First-principles data

Q: What does PBEsol on HSE06 geometries give for nitrogen substituting for oxygen (N<sub>O</sub>) in rutile tin dioxide (charge +2, spin 1/2, about C1 symmetry, nucleus: O with 3 Sn at 2.07 to 2.09 Å, 2.55 Å from the atom with the most spin) (remark: this charge is never the stable one)?
A: The isotropic ¹⁷O hyperfine coupling a is -3.07 MHz, the axial ¹⁷O hyperfine coupling b (A∥ = a + 2b) is -12.6 MHz, the quadrupole coupling eQVzz/h of ¹⁷O is 6.23 MHz and the net spin on the atom (in its Voronoi cell) is 0.074 electrons.

Q: What does DFT (r2SCAN) give for Mg at the Ru(0001)/β-Si<sub>3</sub>N<sub>4</sub>(0001) coincidence interface (Ru replaced by a solute atom 0.9 Å from the interface, coverage one solute per 1.58 nm², 25 and 3 surface cells matched, relative rotation 30°, Si<sub>3</sub>N<sub>4</sub> strained 2.6% and 2.6%) (remark: not checked against measurements; an idealized interface, with no sites tried inside the Si3N4)?
A: The segregation energy from a substitutional site in bulk Ru (negative if bound) is -1.26 eV.